According to r2SCAN-D4//ωB97X-D3(BJ), the dissociative attachment of a free electron to PO2Br (gas phase, products POBr⁻ and O) (remark: not checked against measurements) has a thermochemical threshold energy at 0 K of 3.40 eV.
At the DD-PBE0 on HSE06 geometries level, the Au–C complex (Au_Si–C_i) in Si (charge 0, spin 3/2, about Cs symmetry, nucleus: Si with 4 Si at 2.34 to 2.36 Å, 3.2 Å from the atom with the most spin, mean of 2 alike) (remark: a state with opposed spins is lower; the ground state is unsure) shows a net spin on the atom (in its Voronoi cell) of 0.036 electrons.
At the r2SCAN+rVV10 level, the etch step *Cu + *H → CuH(g) (the Cu is an adatom, and takes H from the terrace) on Cu(111) with 1.1×10¹⁴ H/cm² on its terrace (surface area of 0.88 nm² per cell) shows a zero-point correction to the activation barrier of -0.04 eV and a zero-point correction to the reaction energy (to the separated products) of -0.07 eV.
According to ωB97X-D3(BJ), gaseous CrO2Cl (name: chlorodioxochromium) has a Cr-O distance (center to ligand) of 1.550 Å, a Cr-Cl distance of 2.124 Å, a Cl-Cr-O angle of 121 degrees and a O-Cr-O angle of 116 degrees.